First-principles data

NbMoN2 (P3m1), neutral missing Mo atom (v_Mo) (site 2 of 2), 32-atom supercell, referenced to the pure elements / DFT-PBE / E_f: 0.8 eV
WSeTe (P-3m1), two-dimensional crystal, 2 layers thick / PBE+D3(BJ) (remark: doubtful) / ionisation energy: 5.3 eV
SrCa6Pb (P4/mmm), neutral missing Pb atom (v_Pb), 32-atom supercell, referenced to the pure elements / PET-OMat-S (machine-learned potential) / E_f: 2.3 eV
YSc2InAlN5 (Imm2), (010) facet, 4.6 Å thick film / DFT-PBEsol / surface energy: 1.0 J m⁻²